Computed values

HSE06 hybrid DFT gives the (10-10) face of SnTiZr (P-62m) (6.4 Å film) (remark: doubtful: it includes the strain energy of another functional's geometry) a surface energy of 2.12 J/m².

PET-MAD-S 1.6 (machine-learned potential) predicts that the (100) surface of SrScPt2Zn (I-4m2) (8.3 Å film) has a surface energy of 1.14 J/m².

PET-OMat-S (machine-learned potential) gives the (010) face of Ti₃Zr₂Ge₄ (P2₁/c) (3.4 Å film) a surface energy of 1.93 J/m².

PET-OMAD-S (machine-learned potential) predicts that the (11-20) face of Si₄C (R-3m) (7.0 Å film) has a surface energy of 1.06 J/m².